First-principles data

formula & case & method & remark & result \\
\hline
surface reaction Co(CH₂CHCH₂)(CO)₂_ads → Co(CH₂CHCH₂)(CO)_ads + CO_ads over Co(0001) & - & rev-vdW-DF2 & the saddle has no imaginary mode on a rigid slab & Co-O distance in the transition state (breaking bond) 2.43 Å; net Bader charge on the adsorbate in the transition state -1.15 e; zero-point correction to the forward barrier -0.04 eV \\
reaction Co(CH3C(O)CHC(CH2)O)(acac)* → Co(acac)* + CH3C(O)CHC(CH2)O* on Si-terminated CoSi2(111) & acac: acetylacetonate & rev-vdW-DF2 & the barrier may be too low, as DFT didn't follow the whole path; the barrier may be far too high, as the path may not begin at the reactant's lowest pose & Co-O distance in the transition state (breaking bond) 2.41 Å; magnitude of the transition state's imaginary frequency (rigid slab) 35 cm-1; net Bader charge on the adsorbate in the transition state -1.97 e; zero-point correction to the forward barrier -0.02 eV \\